Calculations on MoTl₆ (Fm3̄m, cubic) with vdW-DF (remark: doubtful: it includes the strain energy of another functional's geometry) yield an E_form of 0.75 eV atom⁻¹.
Calculations on Mo₃S₈W (Pmm2, orthorhombic) (biaxially strained by +2% in the (010) plane) with rSCAN yield an electron band mass of 0.60 m0.
Calculations on C₆PbSi₅ (Cm, monoclinic) with PET-OMAD-S+D3(BJ) (machine-learned potential) (remark: without LO-TO splitting) yield a maximum zone-center phonon frequency (no LO-TO splitting) of 919 cm⁻¹.
With LDA, we obtain for Se₆Sn₇Te (C2/m, monoclinic) (remark: without LO-TO splitting) a maximum zone-center phonon frequency (no LO-TO splitting) of 150 cm⁻¹.
With PET-OMat-S (machine-learned potential), we obtain for NbMoPt6 (P-6m2) (-2% uniaxial strain along [0001]) a cell volume per atom of 15.6 Å³ per atom.
Calculations on Ge2V2Te5 (P-3m1) (P-3m1 order with 0% unlike pairs) with PBEsol (remark: doubtful) yield a DOS within ~0.4 eV of EF of 0.784 states/eV per atom and a spin polarisation in the vicinity of the Fermi level of 64.12 %.
With r²SCAN, we obtain for Al₇GaP₈ (Pm, monoclinic) a length of lattice vector a of 6.352 angstrom, a cell parameter along the b axis of 7.731 angstrom, a cell parameter along the c axis of 6.690 angstrom, a density of 2.560 g/cm^3, a mean NN distance of 2.368 angstrom and a cell angle beta (conventional cell) of 90.00 deg.
With GW (G₀W₀@PBE), we obtain for α-cesium lead bromide (uniaxial [110] strain of +2%, laterally clamped) a calculated min. direct gap of 2.459 eV.
Calculations on Li2PdH4 (I4/mmm) (+3% biaxial strain in the (001) plane, other dimensions held) with PBEsol yield a calculated band gap Eg of 1.27 eV.
With AM05, we obtain for Pd2Ni5 (C2/m) (spins ferromagnetic) a DOS within ~0.2 eV of EF of 1.672 states/eV per atom, a spin polarisation in the vicinity of the Fermi level of -80.03 % and a largest local magnetic moment (spin contribution) of 0.708 μ_B.
Calculations on Mg₃S₄Se₄Zn₅ (Pm, monoclinic) (uniaxial strain ε = -0.75% along [010]) with PBEsol yield a cell volume per atom of 22.0 Å³ per atom.
Calculations on PtPd2NiSi2 (P3m1) with PBE (remark: doubtful: it includes the strain energy of another functional's geometry) yield an E_form of -0.51 eV atom⁻¹.
Calculations on LiS₃Sb (R3c, rhombohedral) with r²SCAN yield a cell volume per atom of 20.2 Å³ per atom.
With PBEsol, we obtain for thortveitite-type yttrium disilicate ([010]–[100] shear strain: +2.25%) (remark: doubtful: it includes the strain energy of another functional's geometry) an E(ε) − E(0) of 1.068 meV/atom.
With PBE, we obtain for Nb₃Si₄Ta₃ (Amm2, orthorhombic) (+1.6% biaxial strain in (001), no Poisson relaxation) a mean NN distance of 2.573 angstrom, a shortest Ta nearest-neighbour distance of 2.624 angstrom and a longest Ta bond length in the first coordination shell of 2.727 angstrom.
With PBE, we obtain for silicon carbide (P6₃/mmc, hexagonal) (remark: doubtful: it includes the strain energy of another functional's geometry) an energy relative to the P3m1 phase of 792.4 meV/atom.
With PBEsol, we obtain for Ti3NbN4 (Cmmm) a DOS within ~0.2 eV of EF of 0.415 states/eV per atom, a Voigt–Reuss–Hill shear modulus of 186.1 GPa, an E_VRH of 465.0 GPa, a Poisson's ratio (Hill) of 0.249, a longitudinal wave speed cL in a polycrystal of 9.390 km/s and a transverse sound velocity vt of the polycrystalline aggregate of 5.428 km/s.
Calculations on an isolated sheet of Sb₂Se₂Te (biaxial strain ε∥ = +4.5%) with rev-vdW-DF2 (remark: doubtful) yield an EA of 4.20 eV.
Calculations on CdN₂Si (R3m, rhombohedral) with PBE yield a cell volume per atom of 12.5 Å³ per atom.
Calculations on LuYAl2O6 (P4/mmm) (at 6 GPa) with PBEsol yield a calculated band gap Eg of 2.92 eV.
With PBEsol, we obtain for B₂Ga₂InN₅ (I4̄m2, tetragonal) a cell volume per atom of 9.6 Å³ per atom.
With LAK, we obtain for Hf3Nb5C2N6 (Amm2) (+2% biaxial strain in the (001) plane) a calculated band gap Eg of 0.00 eV.
As measured, ZnO (P63mc) has a band gap of 3.34 eV. Calculations on BCT-zinc oxide with GW (G₀W₀@PBE) yield a calculated band gap Eg of 1.68 eV.
Calculations on Al₂Co (P3̄m1, trigonal) with LDA yield a net spin moment of 0.13 Bohr magnetons per atom.